Calculated properties

## trigonal In3Pt2 [P-3m1, #164], point defect Mg_In (6-fold site), 1 in every 18 substituted
r2SCAN-L results
density of states within about 0.4 eV of the Fermi level: 0.245 states/eV per atom

## orthorhombic CdPb3SeTe3(010) [Amm2, #38], thickness t = 8.8 Å
PET-OMat-S (machine-learned potential) results
surface energy: 0.22 J/m²

## hexagonal SbSc2Te(11-20) [P6_3/mmc, #194], thickness t = 4.1 Å
DFT-r2SCAN results
density of states within about 0.2 eV of the Fermi level: 0.740 states/eV per atom

## tetragonal zinc aluminum telluride [P-42m, #111], point defect Ga_Al, 1 in every 8 substituted
DFT-r2SCAN results
lattice constant a: 5.945 Å
lattice constant c: 6.094 Å
mean distance from the doped site to its 4 nearest neighbours: 2.651 Å
change in volume per atom: -0.103 %

## Mg2Au3Ag4 [C2/m], (001) surface, 8.1 Å film
DFT (LDA) results
surface energy: 1.72 J/m²

## Mg2Pd2Ga3 [C2/m]
DFT-r2SCAN results
density of states within about 0.2 eV of the Fermi level: 0.252 states/eV per atom

## mullite-type Al4Bi2O9, point defect Cr_Al (4-fold site), 1 in every 8 substituted
DFT-PBEsol results
substitution energy: 4.19 eV

## tetragonal ordered Ta0.25Nb0.75Ru [I4/mmm, #139]
DFT-r2SCAN results
calculated band gap: 0.00 eV

## monoclinic CaK2S4Sn2 [C2/m, #12]
DFT-PBEsol results
bulk modulus: 20 GPa

## trigonal ordered Ga0.125Al0.875P [P3m1, #156], neutral point defect Al_Ga, 64-atom simulation cell, with respect to the elemental phases
DFT-HSE06 results
remark: doubtful: it includes the strain energy of another functional's geometry
formation energy: -0.44 eV

## tetragonal AuMg6Zn [I4/mmm, #139]
DFT-PBEsol results
density of states within about 0.2 eV of the Fermi level: 0.348 states/eV per atom
shear modulus (Hill average): 16.31 GPa
Young's modulus (Hill average): 43.94 GPa
elastic constant C11: 90.22 GPa
elastic constant C12: 14.25 GPa
elastic constant C13: 46.52 GPa

## orthorhombic manganese tetraboride(010) [Pnnm, #58], thickness t = 16.0 Å
DFT-PBEsol results
mean distance to the nearest neighbour: 1.756 Å
distance between the film's outermost nuclei: 15.35 Å
shortest distance between two atoms: 1.623 Å

## Y3CBi [P63/mmc], (10-10) surface, 5.8 Å film
DFT-HSE06 results
density of states within about 0.2 eV of the Fermi level: 0.387 states/eV per atom

## rhombohedral CSV2 [R-3m, #166]
DFT-r2SCAN results
density of states within about 0.4 eV of the Fermi level: 0.663 states/eV per atom

## orthorhombic Cu3FeSc4 [Pmmm, #47]
DFT-r2SCAN results
calculated band gap: 0.00 eV

## SrMgBiI [R-3m], sheet, 2 layers
HSE06+D3 results
calculated band gap: 1.89 eV

## laitakarite (Bi4Se3), point defect Zr_Bi (6-fold site), 1 in every 16 substituted
HSE06+D3(BJ) results
calculated gap between filled and empty levels: 0.000 eV

## stannite-type CZGeS, point defect Cd_Ge, 1 in every 4 substituted
DFT-r2SCAN results
substitution energy: 0.46 eV

## trigonal AlNi4ZnZr2(10-10) [P-3m1, #164], thickness t = 3.5 Å
DFT-r2SCAN results
mean distance to the nearest neighbour: 2.372 Å
distance between the film's outermost nuclei: 2.083 Å
shortest distance between two atoms: 2.345 Å

## Y4ScP5 [I4/m], neutral O interstitial, 30-atom cell, from the pure elements
SevenNet-l3i5 (machine-learned potential) results
formation energy: -2.46 eV

## tetragonal IrMg5Pd4 [P4/mmm, #123]
BEEF-vdW results
density of states within about 0.2 eV of the Fermi level: 0.294 states/eV per atom

## tetragonal Hf2ScSi2(100) [P4/mbm, #127], thickness t = 3.5 Å
DFT-HSE06 results
calculated band gap: 0.00 eV

## Ta5Mn4Fe [P4/mmm], (110) surface, 6.4 Å film
DFT-r2SCAN results
density of states within about 0.2 eV of the Fermi level: 0.721 states/eV per atom
spin polarisation near the Fermi level: -34.25 %
largest spin moment on one atom: 2.829 μB

## monoclinic ordered Hf0.25Ti0.75O2 [Cm, #8], point defect Ta_Ti (site 2 of 3), 1 in every 9 substituted
DFT-r2SCAN results
lattice constant a: 10.56 Å
lattice constant b: 3.863 Å
lattice constant c: 7.698 Å
mean distance from the doped site to its 6 nearest neighbours: 1.988 Å
change in volume per atom: 1.098 %

## orthorhombic C3Ti3V(001) [Cmcm, #63], thickness t = 8.6 Å
DFT-r2SCAN results
work function: 4.01 eV

## orthorhombic Ag3Al4Sr2Zn [C222, #21], point defect Au_Ag (4-fold site), 1 in every 9 substituted
DFT (LDA) results
density of states within about 0.4 eV of the Fermi level: 0.465 states/eV per atom

## monoclinic Ca5MgS6 [C2/m, #12], neutral point defect O_i, 36-atom simulation cell, with respect to the elemental phases
r2SCAN+D3(BJ) results
remark: doubtful: it includes the strain energy of another functional's geometry
formation energy: -0.91 eV

## Pt5Ni4 [I4/mmm], (110) surface, 5.7 Å film
DFT-r2SCAN results
mean distance to the nearest neighbour: 2.587 Å
distance between the film's outermost nuclei: 3.661 Å
shortest distance between two atoms: 2.554 Å

## tetragonal Ba4Ca5Sr4 [I4/m, #87]
PET-OMAD-S (machine-learned potential) results
remark: without LO-TO splitting
highest zone-center phonon: 123 cm⁻¹

## monoclinic Ni2RuSi5W [C2, #5]
DFT-r2SCAN results
density of states within about 0.4 eV of the Fermi level: 0.326 states/eV per atom

## rhombohedral ordered W0.875Mo0.125 [R-3m, #166], neutral point defect V_W (site 1 of 3), 32-atom supercell, W-rich conditions
DFT-HSE06 results
remark: doubtful: it includes the strain energy of another functional's geometry
formation energy: 4.09 eV

## cubic Fe4MoPt [F-43m, #216], neutral point defect V_Mo, supercell of 24 atoms
DFT-r2SCAN results
remark: doubtful
mean outward shift of the defect site's first shell of neighbours: -0.009 Å
largest shift of a host atom: 0.022 Å